1. TiO2 in the rutile structure with Al on 2 of the Ti sites and 1 O site left vacant in 16 formula units, (110) layer lattice-matched by strain to RuO2, lowest in energy of the arrangements tried, Cm space group, parent rutile cell axes with a ≤ b: DFT (LDA) (remark: not checked against measurements; the rutile cell can't hold a distortion that may lower it; for one orientation of the dopants; undoped rutile TiO2 comes out much too soft; includes local shifts around the defects) mean polar displacement of Ti along a 0.041 Å, mean polar displacement of Ti along b 0.041 Å, mean polar displacement of Ti along c 0.099 Å
2. (001) superlattice composed of the perovskites SrTiO3 and BaTiO3, 2 and 2 cation planes in turn, stress-free, space group Cm, pseudocubic axes a ≤ b: r²SCAN+rVV10 (remark: not checked against measurements; omits the quantum motion that keeps real SrTiO3 non-polar) mean polar displacement of Ti along a 0.071 Å, mean polar displacement of Ti along b 0.071 Å, mean polar displacement of Ti along c 0.092 Å
3. 4-formula-unit SrTiO3 perovskite supercell with 1 Ba substituted for Sr, (110) film, 0% epitaxial strain, Pm phase, pseudocubic setting a ≤ b: DFT (PBEsol) (remark: not checked against measurements; for one orientation of the dopants; omits the quantum motion that keeps real SrTiO3 non-polar; includes local shifts around the defects) mean polar displacement of Ti along a 0.066 Å, mean polar displacement of Ti along b 0.066 Å, mean polar displacement of Ti along c 0.061 Å
4. perovskite SrTiO3:La,Na (1 La_Sr + 1 Na_Sr per 8 f.u.), most stable configuration found, fully relaxed, C2 symmetry, pseudocubic a ≤ b ≤ c: DFT (PBEsol) (remark: not checked against measurements; functionals disagree on whether it's polar; omits the quantum motion that keeps real SrTiO3 non-polar; includes local shifts around the defects) mean polar displacement of Ti along a 0.046 Å, mean polar displacement of Ti along b 0.046 Å, mean polar displacement of Ti along c 0.000 Å
5. perovskite-structured CaTiO3, (001) film at +2% biaxial strain, space group Pmn21, pseudocubic axes a ≤ b: DFT (PBEsol) (remark: not checked against measurements) mean polar displacement of Ti along a 0.100 Å, mean polar displacement of Ti along b 0.100 Å, mean polar displacement of Ti along c 0.000 Å
6. perovskite SrTiO3:Y,Ta (1 Y_Ti + 1 Ta_Ti per 8 f.u.), most stable configuration found, fully relaxed, P1 symmetry, pseudocubic a ≤ b ≤ c: DFT (LDA) (remark: not checked against measurements; omits the quantum motion that keeps real SrTiO3 non-polar; includes local shifts around the defects) mean polar displacement of Ti along a 0.065 Å, mean polar displacement of Ti along b 0.072 Å, mean polar displacement of Ti along c 0.119 Å
7. perovskite SrTiO3:La,Li (1 La_Sr + 1 Li_Sr per 4 f.u.), stress-free monoclinic Cm phase, most stable ordering found, pseudocubic frame with a ≤ b ≤ c: DFT (LDA) (remark: not checked against measurements; omits the quantum motion that keeps real SrTiO3 non-polar; includes local shifts around the defects) mean polar displacement of Ti along a 0.000 Å, mean polar displacement of Ti along b 0.106 Å, mean polar displacement of Ti along c 0.115 Å
8. TiO2 in the rutile structure with B on 2 of the Ti sites and 1 O site left vacant in 12 formula units, space group P1, lowest-energy configuration sampled, fully relaxed at zero pressure, a ≤ b in the parent rutile frame: r²SCAN+rVV10 (remark: not checked against measurements; the rutile cell is partly reconstructed; the rutile cell can't hold a distortion that may lower it; undoped rutile TiO2 comes out much too soft; includes local shifts around the defects) mean polar displacement of Ti along a 0.054 Å, mean polar displacement of Ti along b 0.035 Å, mean polar displacement of Ti along c 0.039 Å